First-principles data

Within r2SCAN, triclinic Ca2WN3 (P-1) is found to have a highest polar longitudinal frequency of 945 cm-1.
triclinic C10H24CdCl2N4S2 (P-1) was studied in r²SCAN and r²SCAN+rVV10, where its highest polar longitudinal frequency equals 3368 cm-1.
ZrV2Se4 (Cm) was studied in r²SCAN and PBEsol+U, where its highest polar longitudinal frequency equals 283 cm-1.
trigonal PbB2O3F2 (P31m) was studied in r2SCAN, where its highest polar longitudinal frequency equals 1143 cm-1.
Within r²SCAN and r²SCAN+rVV10, rhombohedral ordered In0.5Al0.5As (R3m) is found to have a highest polar longitudinal frequency of 378 cm-1.
orthorhombic ZnBeSe2 (Pna21) was studied in r2SCAN, where its highest polar longitudinal frequency equals 528 cm-1.
orthorhombic SrAlO(BO3) (Pccn) was studied in r2SCAN, where its highest polar longitudinal frequency equals 1411 cm-1.
rhombohedral Ag8SF6 (R-3) was studied in r2SCAN, where its highest polar longitudinal frequency equals 375 cm-1.
La2Ni2O5 (C2/c) was studied in PBEsol+U, where its highest polar longitudinal frequency equals 701 cm-1.
Within r2SCAN, rhombohedral Bi6WO12 (R-3) is found to have a highest polar longitudinal frequency of 689 cm-1.
Within r²SCAN and r²SCAN+rVV10, rhombohedral ordered Sr0.625Ca0.375Te (R-3m) is found to have a highest polar longitudinal frequency of 206 cm-1.
CoO (R-3m) was studied in r²SCAN+U and HSE06, where its highest polar longitudinal frequency equals 581 cm-1. In the lab, CoO (NaCl structure, Fm-3m) shows a zone-centre LO phonon of 542 cm⁻¹.